Computed values

[HSE06 on r2SCAN geometries] amorphous InGaZnO4, Zn atom (bonded to 4 O; 3.57 Å from the defect) at interstitial H (charge -1; as H on metal; nearest metals In at 1.8 Å, In at 2.0 Å, Ga at 3.0 Å, Ga at 3.0 Å and In at 3.1 Å) (remark: such values missed their lab check; a learned potential made the glass; usually not the lowest form at this charge; includes a lasting rearrangement of the glass): ⁶⁷Zn NQCC (C_Q) = 16.5 MHz
[r2SCAN with semicore states] amorphous Ga-Zn mixed oxide with a molar Ga-to-Zn ratio of 1:2, Zn atom (bonded to 4 O at 1.93 to 2.01 Å), quenched, defect-free, sample ID 1 (remark: such values missed their lab check; a learned potential made the glass): ⁶⁷Zn NQCC (C_Q) = 24.7 MHz
[HSE06 on r2SCAN geometries] amorphous oxide with a metal composition of In:Ga:Zn = 5:1:3, Zn atom (bonded to 5 O; 3.06 Å from the defect) at interstitial H (charge -1; as H on metal; nearest metals In at 1.9 Å, In at 2.1 Å, Ga at 2.2 Å, Zn at 3.0 Å and Zn at 3.1 Å) (remark: such values missed their lab check; a learned potential made the glass; usually not the lowest form at this charge): ⁶⁷Zn NQCC (C_Q) = 12.8 MHz
[DFT-r2SCAN] amorphous In-Zn oxide (In:Zn = 1:3), Zn atom (bonded to 4 O; 3.95 Å from the defect) at interstitial H (charge +1; as a hydroxyl; nearest metals Zn at 2.4 Å, Zn at 2.5 Å, Zn at 2.6 Å, In at 2.7 Å and Zn at 2.8 Å) (remark: such values missed their lab check; a learned potential made the glass; includes a lasting rearrangement of the glass): ⁶⁷Zn NQCC (C_Q) = -13.0 MHz, η_Q = 0.54
[DFT-r2SCAN] amorphous Ga-Zn mixed oxide with a molar Ga-to-Zn ratio of 1:5, Zn atom (bonded to 4 O; 3.89 Å from the defect) (the higher in coupling of 2 such) at interstitial H (charge +1; as a hydroxyl; nearest metals Zn at 2.6 Å, Zn at 2.7 Å, Zn at 2.8 Å, Zn at 3.0 Å and Zn at 3.0 Å) (remark: such values missed their lab check; a learned potential made the glass; includes a lasting rearrangement of the glass): ⁶⁷Zn NQCC (C_Q) = 17.6 MHz, η_Q = 0.52
[DFT-r2SCAN] amorphous oxide with a metal composition of In:Ga:Zn = 3:1:2, Zn atom (bonded to 4 O at 1.93 to 2.12 Å), quenched, defect-free, sample ID 2 (remark: such values missed their lab check; a learned potential made the glass; the sign means little, as η is near 1): ⁶⁷Zn NQCC (C_Q) = 19.6 MHz, η_Q = 0.93